With PBEsol, we obtain for KLiMg<sub>3</sub>O<sub>4</sub> (Cm) an energy of formation of -2.29 eV per atom.

Calculations on AgSc<sub>4</sub>Zr (P4/mmm) with rMS-RPBEl yield an energy of formation of -0.08 eV per atom.

Calculations on Li2CdGeSe2S2 (P1) with MACE-MPA-0 (machine-learned potential) (remark: without LO-TO splitting) yield a top optical phonon of 350 cm⁻¹.

With HSE06, we obtain for LiTaF<sub>6</sub> (C2/m) (lattice fixed to that of LiVF<sub>6</sub>) a calculated band gap of 8.48 eV.

With PET-OMAD-S (machine-learned potential), we obtain for Pd<sub>4</sub>Zn<sub>2</sub>CdSn (P4/mmm) (remark: doubtful: it relaxed to a cell whose proportions differ from the given one's by over 8%) a shear modulus (Hill average) of 17.74 GPa, a Young's modulus (Hill average) of 50.98 GPa, an elastic constant C11 of 176.6 GPa, an elastic constant C12 of 96.23 GPa, an elastic constant C13 of 139.2 GPa and an elastic constant C33 of 143.8 GPa.

Calculations on LiCdAs (P6<sub>3</sub>mc) with TASK yield a calculated band gap of 0.80 eV.

With PBEsol+DMFT, we obtain for FePtO<sub>3</sub> (R-3) (remark: not the ground state) a largest lasting moment of a d shell in the paramagnet of 3.806 μB and a largest instantaneous moment of a d shell of 3.845 μB.

With AM05, we obtain for AgCd<sub>2</sub>AlS<sub>4</sub> (I-42m) a mean electron mass of 0.17 electron masses.

Calculations on ZrNi<sub>2</sub>Si<sub>2</sub> (I4/mmm) (uniaxial strain ε = +0.75% along [001]) with r2SCAN yield a resistivity times mean free path, ρλ (along c) of 7.063 10⁻¹⁶ Ω m².

With MACE-MPA-0 (machine-learned potential), we obtain for Cd<sub>2</sub>Zn<sub>3</sub>S<sub>2</sub>Te<sub>3</sub> (R3m) (at p = 1.5 GPa) (remark: without LO-TO splitting) a top optical phonon of 286 cm⁻¹.

With SevenNet-l3i5 (machine-learned potential), we obtain for V2Mn3Si (R-3m) a lowest optical phonon at the zone centre (negative if imaginary) of 77.30 cm⁻¹.

Calculations on 3R-WSe2 (R3m) (-0.5% biaxial strain in the (0001) plane) with vdW-DF2 yield an energy relative to the unstrained cell of 0.667 meV/atom and a mean in-plane stress, positive in tension of -0.886 GPa.